Si3H8 adsorbed on Si-terminated PtSi(011) (axes b < a < c) precovered with 4.4 PF3 per nm², 1.58 nm² cell / rev-vdW-DF2 (remark: the layer has a lower arrangement that the search missed; the search may have missed a lower arrangement of the layer) / longest Si-H bond length within the adsorbate 1.51 Å / longest Si-Si bond length within the adsorbate 2.35 Å
SiH3Cl adsorbed on a silicon-terminated NbSi2(10-12) slab precovered with 6.5 bromine atoms per nm², 1.53 nm² cell / rev-vdW-DF2 (remark: the surface itself rearranges) / longest Si-H bond length within the adsorbate 1.49 Å / Si-Cl bond length within the adsorbate 2.08 Å
SiH4 adsorbed at 4.0 PF3 nm⁻² precoverage on the Si-terminated tetragonal MoSi2(112) surface, 1.24 nm² cell / rev-vdW-DF2 (remark: the surface itself rearranges; the layer rearranges into a lower form than its reference; an adsorbed state may be short-lived; the layer has a lower arrangement that the search missed; the search may have missed a lower arrangement of the layer) / longest Si-H bond length within the adsorbate 1.53 Å
adsorbed SiH3N(CH3)2 on Ni–Si-terminated NiSi(010) (lattice constants ordered b < a < c) / rev-vdW-DF2 (remark: some starts fell apart, so it may be short-lived) / longest Si-H bond length within the adsorbate 1.86 Å